Simulation summary

RPBE on r2SCAN geometries gives the recoil ejection of H from the surface of H-capped Si(110) (one H per top Si) after extra H uptake of 1.6 per nm² (primary knock-on atom H in the topmost position, 1 H–Si bond to the slab, directed along the normal toward vacuum, 1.25 nm² cell, 0 K) (remark: the same calculation in r2SCAN missed its lab check on differences between elements' cohesive energies) an unrelaxed removal energy of neutral H (all atoms fixed) of 3.50 eV.
HSE06 on r2SCAN geometries predicts that the recoil ejection of Hf from the surface of originally bare monoclinic HfO<sub>2</sub>(-111) on which O has been replaced by 2 Cl at 0.8 per nm² (Hf kicked along the outward surface normal, bonded by 5 Hf-O and 2 Hf-Cl bonds, 1.77 Å beneath the topmost atom, 1.31 nm² supercell, T = 0 K) (remark: not checked against measurements) has an unrelaxed removal energy of neutral Hf (all atoms fixed) of 24.84 eV.
r²SCAN predicts that the recoil ejection of O from the surface of initially clean Al(111) with 7.3 O atoms added per nm² (topmost O, bonded to 3 Al atoms of the slab, initial velocity along the outward normal, 0.83 nm² supercell, T = 0 K) (remark: this method missed its lab check on differences between elements' cohesive energies) has an unrelaxed removal energy of neutral O (all atoms fixed) of 8.28 eV.
r²SCAN gives the recoil ejection of HCl from the surface of trigonal α-quartz SiO<sub>2</sub> (0001), bare and siloxane-reconstructed, then loaded with HCl at 7.0 per square nanometre (HCl kicked as a whole along the outward surface normal, no covalent bonds to the surface, Cl outermost, 1.44 nm² cell, 0 K) (remark: not checked against measurements) a frozen-fragment dissociation energy for loss of neutral HCl of 0.26 eV.
HSE06 on r2SCAN geometries gives the recoil ejection of Si from the surface of β-Si<sub>3</sub>N<sub>4</sub>(0001), bare and reconstructed (θ = 50° from the outward normal, φ random over open azimuths, Si with 3 Si-N surface bonds sitting 0.66 Å beneath the highest atom, 1.50 nm² cell, T = 0 K) (remark: not checked against measurements) an unrelaxed removal energy of neutral Si (all atoms fixed) of 13.29 eV.